Q: What does PBEsol give for ZrNbCrN3 (Imm2, orthorhombic) (-0.75% (001) biaxial strain)?
A: The a is 3.051 Å, the lattice parameter b is 4.364 Å, the lattice constant c is 9.242 Å, the ρ is 7.508 g cm⁻³, the mean nearest-neighbour distance is 2.115 Å and the shortest Nb–neighbor distance in the first coordination shell is 2.129 Å.

Task: estimate the rev-vdW-DF2 result for WMoSTe3 (P3m1, trigonal) (uniaxial strain ε = -1% along [11-20]).
Answer: average transverse strain 0.189 %

Q: What does LDA give for BaTaO3 (Pm-3m, cubic)?
A: The density of states N(E) averaged over approximately EF ± 0.2 eV is 0.219 states/eV per atom.

Q: What does PBE give for TlSrLaWO6 (F-43m, cubic) (in the unit cell of KSrLaWO6)?
A: The calculated direct band gap is 2.510 eV.

Task: estimate the SevenNet-0 (machine-learned potential) result for Sr2SbF (P4/mmm, tetragonal).
Answer: VRH shear modulus G 16.29 GPa, Hill-averaged Young's modulus 42.29 GPa, elastic tensor component C11 58.05 GPa, elastic tensor component C12 29.90 GPa, elastic tensor component C13 19.36 GPa and elastic tensor component C33 60.74 GPa

Task: estimate the PET-OMAD-S (machine-learned potential) result for In2AlN3 (P3m1, trigonal).
Answer: V/N 13.8 Å3/atom

Task: estimate the MACE-MPA-0 (machine-learned potential) result for LuY (P-6m2, hexagonal).
Answer: ΔEf 0.01 eV atom⁻¹

Task: estimate the optB88-vdW result for CaPb2Sn3O9 (P4mm, tetragonal) (remark: doubtful: it includes the strain energy of another functional's geometry).
Answer: ΔEf -1.84 eV atom⁻¹

Q: What does LDA give for Li2CuTi (P4/mmm, tetragonal) (at 16 GPa) (remark: doubtful)?
A: The net magnetic moment μ is 0.00 μB/atom.

Task: estimate the Stillinger-Weber (force field) result for Zn2SeTe (P3m1, trigonal).
Answer: compression modulus 78 GPa

Task: estimate the PBE result for HfTaNbN3 (Cm, monoclinic).
Answer: ΔEf -1.30 eV atom⁻¹

Q: What does PBEsol give for spinel CuV2S4 (remark: doubtful: the average over energy may be far from the value at the Fermi level itself, and can even change the other way)?
A: The density of states N(E) averaged over approximately EF ± 0.4 eV is 0.820 states/eV per atom.

Q: What does PBE give for a sheet of SrSbSe2H (on the lattice of SrSbSe2F)?
A: The calculated Eg is 0.00 eV.

Q: What does PBEsol give for TaNbGe4 (P2, monoclinic)?
A: The density of states N(E) averaged over approximately EF ± 0.4 eV is 0.331 states/eV per atom.

Task: estimate the SevenNet-l3i5 (machine-learned potential) result for TaMoIn6 (P4/mmm).
Answer: elastic tensor component C11 129.4 GPa, elastic tensor component C12 137.0 GPa, elastic tensor component C13 78.89 GPa, elastic tensor component C33 154.6 GPa and elastic tensor component C44 20.50 GPa

Q: What does HSEsol give for D019 Ti3Ga (P63/mmc) (+0.75% uniaxial strain along [11-20])?
A: The calculated Eg is 0.00 eV.